Computed values

- barium hafnium selenide (Ba2HfSe4) (No. 139): PBEsol hole effective mass m_h* harmonically averaged over directions 0.707 m0, shear modulus (VRH average) 25.63 GPa, Young's modulus (Voigt–Reuss–Hill average) 66.27 GPa, C11 112.8 GPa, C12 21.31 GPa
- wolframite-type MoNiO4 (No. 13), C incorporated on the O sublattice (C(O)) (next to 2 Mo and 1 Ni), 1 of 32 replaced: PBEsol (remark: not the ground state; doubtful: the moment doesn't fit the electron count, so bands are partly filled on this k-mesh) calculated electronic gap between occupied and empty levels 0.000 eV
- strontium lanthanum hafnium oxide (SrLa2HfO6) (No. 146), S incorporated on the O sublattice (S(O)) (next to 1 Hf, 2 La and 1 Sr), 1 of 18 replaced: B3LYP calculated width of the largest electronic gap close to E_F 5.314 eV, calculated electronic gap between occupied and empty levels 5.314 eV
- rubidium sodium selenide (RbNaSe) (No. 129), (100)-oriented surface, 4.8 Å thin film: PET-OMAD-S (machine-learned potential) surface formation energy 0.27 J m⁻²
- Ti3Ni5 intermetallic (No. 123), (110)-oriented surface, 10.8 Å thin film: vdW-DF3-opt2 E_vac − E_F 4.52 eV
- InGeGaTe3 (P3m1), (11-20) surface, 6.3 Å film: PBEsol electron affinity (EA) 4.36 eV
- Na5InS4 (P21/m), (100) surface, 13.4 Å film: PBEsol calculated direct band gap 1.799 eV
- Sc4Pd2CuGa intermetallic (No. 166), neutral Pd-on-Sc antisite (Pd(Sc)) (8-fold site), supercell of 32 atoms: r2SCAN mean density of states in a window of roughly ±0.4 eV centred on E_F 0.616 states/eV per atom
- lead manganese iodide (PbMn2I6) (No. 12): PBEsol+DMFT max. long-lived d moment (PM state) 4.879 Bohr magnetons, largest instantaneous d-shell moment m_inst 4.891 Bohr magnetons
- barium gold germanide (BaAuGe) (No. 187), (11-20)-oriented surface, 8.9 Å thin film: r2SCAN+SOC (remark: doubtful: it includes the strain energy of another functional's geometry) surface formation energy 0.76 J m⁻²
- La2PdNiCu (P21/m), (010) surface, 8.3 Å film: HSEsol mean density of states in a window of roughly ±0.2 eV centred on E_F 0.549 states/eV per atom
- alpha-Ge3N4, Re incorporated on the Ge sublattice (Re(Ge)) (site 2 of 2), 1 of 12 replaced: r2SCAN net μ_spin per cell 1 Bohr magnetons
- AgIn5S4Se4 (No. 111), neutral interstitial Cu (Cu(i)), supercell of 28 atoms: AM05 calculated electronic gap between occupied and empty levels 0.000 eV
- copper tantalum vanadium telluride (Cu6TaVTe8) (No. 115), neutral Te-on-Cu antisite (Te(Cu)) (site 1 of 3), supercell of 32 atoms: HSE06 (remark: doubtful: the moment doesn't fit the electron count, so bands are partly filled on this k-mesh) calculated width of the largest electronic gap close to E_F 0.453 eV, calculated electronic gap between occupied and empty levels 0.000 eV, net μ_spin per cell 1.501 Bohr magnetons, largest atomic spin magnetic moment 1.534 Bohr magnetons
- lead tin telluride (PbSn5Te6) (No. 12): PBEsol frequency of the lowest Γ-point optical mode (negative values denote imaginary frequencies) 32.62 cm^-1
- scandium indium gallium nitride (ScIn2Ga3N6) (No. 156), Pb incorporated on the Ga sublattice (Pb(Ga)) (site 2 of 3), with 8.33% lead: HSE06 (remark: doubtful) calculated width of the largest electronic gap close to E_F 0.869 eV